Calculated properties

[rev-vdW-DF2] Al(Me-amd)(CH3)2* on mixed Al/Rh-terminated RhAl(110), Me-amd: N,N'-dimethylacetamidinate (remark: this method missed its lab check on binding energies): harmonic free energy of adsorption at 10 Pa (200 °C) = 0.00 eV, harmonic free energy of adsorption at 10 Pa (300 °C) = 0.34 eV